| crystal | space group | system | theory | remark | result |
|---|---|---|---|---|---|
| Al1 K1 O6 Ti2 | Amm2, No. 38 | using the KAlZr₂O₆ cell parameters | DFT (LDA) | doubtful | hole mass (harmonic mean over directions) 1.900 m_e |
| Al1 As2 Ga2 P1 | Cm, No. 8 | under biaxial strain of +2% in the (001) plane, other dimensions fixed | DFT-PBEsol | - | hole mass (harmonic mean over directions) 0.148 m_e; energy relative to the unstrained cell 8.962 meV/atom; mean in-plane stress, positive in tension 3.267 GPa |